Computed values

Al₃Cd₅ (space group Amm2, orthorhombic), (001) biaxial strain, ε = -0.5%; PET-OMat-S (machine-learned potential) (remark: doubtful); strain energy per atom 0.328 meV/atom; average in-plane stress (tensile positive) -0.469 GPa
ordered InP₀.₅As₀.₅ (space group P-4m2, tetragonal), +3.6% [110]/[001] shear strain; GFN1-xTB (tight binding); strain energy per atom 2.581 meV/atom; shear stress 0.862 GPa
Ni₄CoFe₅ (space group P2/m, monoclinic), (001) biaxial strain, ε = +0.5%; MEAM (force field); strain energy per atom 0.615 meV/atom; average in-plane stress (tensile positive) 1.733 GPa
NiCo₂RuSi₈ (space group C2/m, monoclinic), (010) biaxial strain, ε = +0.5%; revPBE; strain energy per atom 0.541 meV/atom; average in-plane stress (tensile positive) 1.051 GPa
rock-salt BaS (space group Fm-3m), +2% uniaxial strain along [110], other dimensions held; PW91; strain energy per atom 2.863 meV/atom; σ (uniaxial, tension positive) 1.400 GPa
Co2NiSi6 (space group I4/mmm), +2% uniaxial strain along [110], other dimensions held; PET-OMAD-S (machine-learned potential); strain energy per atom 4.084 meV/atom; σ (uniaxial, tension positive) 4.943 GPa
tin monoxide (SnO) (space group Pmn2₁, orthorhombic), under uniaxial strain of -0.5% in the [001] direction; PBE+D3(BJ); strain energy per atom 0.070 meV/atom; σ (uniaxial, tension positive) -0.063 GPa
ordered ZnS₀.₅Te₀.₅ (space group P3m1, trigonal), (11-20) biaxial strain, ε = -2.25%; PET-OMat-S (machine-learned potential); strain energy per atom 7.161 meV/atom; average in-plane stress (tensile positive) -2.091 GPa
brookite titanium dioxide (space group Pbca, orthorhombic), (001) biaxial strain, ε = +0.5%; SevenNet-0 (machine-learned potential); strain energy per atom 0.478 meV/atom; average in-plane stress (tensile positive) 1.329 GPa
Pd₃TaTi₂Ge₃ (space group Amm2, orthorhombic), (100) biaxial strain, ε = +3%; PET-OMat-S (machine-learned potential); strain energy per atom 11.44 meV/atom; average in-plane stress (tensile positive) 3.273 GPa
kieserite-type MgH₂SeO₅ (space group C2/c, monoclinic), under uniaxial strain of -1.5% in the [010] direction; PET-OMat-S (machine-learned potential); strain energy per atom 0.441 meV/atom; σ (uniaxial, tension positive) -0.854 GPa
Cu₄AuPd₃ (space group Pmm2, orthorhombic), under uniaxial strain of -1% in the [001] direction; PET-OMat-S (machine-learned potential); strain energy per atom 0.625 meV/atom; σ (uniaxial, tension positive) -1.482 GPa
Al2AsP (space group P3m1), +3% biaxial strain in the (10-10) plane, other dimensions held; GFN1-xTB (tight binding); strain energy per atom 17.90 meV/atom; average in-plane stress (tensile positive) 4.077 GPa
In4Al4P4Sb3As (space group R3m), +0.5% biaxial strain in the (0001) plane; PBE; strain energy per atom 0.521 meV/atom; average in-plane stress (tensile positive) 0.604 GPa
cubic lanthanum aluminate (space group Pm-3m, cubic), under uniaxial strain of -1% in the [001] direction; MS2; strain energy per atom 1.096 meV/atom; σ (uniaxial, tension positive) -3.020 GPa
Ge₂N₂O (space group Cmc2₁, orthorhombic), (100) biaxial strain, ε = -1%; PET-MAD-S 1.6 (machine-learned potential); strain energy per atom 1.833 meV/atom; average in-plane stress (tensile positive) -2.035 GPa
V₂NbTaN₄ (space group Pmm2, orthorhombic), (001) biaxial strain, ε = +1%; PBE; strain energy per atom 4.393 meV/atom; average in-plane stress (tensile positive) 7.123 GPa
silver ferrite (AgFeO₂) (space group R-3m, rhombohedral), under uniaxial strain of +3% in the [1-100] direction; PET-OMat-S (machine-learned potential) (remark: doubtful); strain energy per atom -8.701 meV/atom; σ (uniaxial, tension positive) -0.919 GPa
Al₃Ag (space group P4/mmm, tetragonal), (001) biaxial strain, ε = -3%; EAM (force field); strain energy per atom 10.38 meV/atom; average in-plane stress (tensile positive) -3.314 GPa
Zn₂PCl (space group P3m1, trigonal), (0001) biaxial strain, ε = +0.75%; PBEsol+D3(BJ); strain energy per atom 1.138 meV/atom; average in-plane stress (tensile positive) 1.153 GPa
ordered Cd₀.₅Zn₀.₅O (space group Pmc2₁, orthorhombic), under uniaxial strain of +1% in the [001] direction; PBE; strain energy per atom 0.406 meV/atom; σ (uniaxial, tension positive) 0.994 GPa
ordered Sc₀.₈Al₀.₂N (space group R-3m, rhombohedral), under uniaxial strain of -1.2% in the [0001] direction; PBEsol; strain energy per atom 2.124 meV/atom; σ (uniaxial, tension positive) -5.132 GPa
Ge₂Si (space group P3m1, trigonal), under uniaxial strain of -1.5% in the [11-20] direction; PBEsol; strain energy per atom 2.199 meV/atom; σ (uniaxial, tension positive) -2.138 GPa
TiZrHfN₃ (space group P3m1, trigonal), (0001) biaxial strain, ε = -1.5%; PET-OMAD-S (machine-learned potential); strain energy per atom 5.854 meV/atom; average in-plane stress (tensile positive) -5.953 GPa